DFT results

Within DFT (r2SCAN), Sr3AuPO2 in P6_3/mmc, no. 194 is found to have a net spin moment of 0.00 μB per atom. Within DFT (r2SCAN), the (001) surface of eta-Mn3N2 in I4/mmm is found to have a work function of 3.42 eV. Within DFT (r2SCAN), Li3VO4 in Pmn21 is found to have a crystal density of 2.67 g cm⁻³ and an energy above the convex hull of competing phases of -154 meV/atom. Within DFT (r2SCAN), Cs7TlMg4CoMn3(CN)24 in R3m is found to have a crystal density of 3.03 g cm⁻³, an energy above the convex hull of competing phases of 74 meV/atom, an atomization energy per atom of 5.42 eV/atom and a DOS at the Fermi level of 0.23 per eV per atom.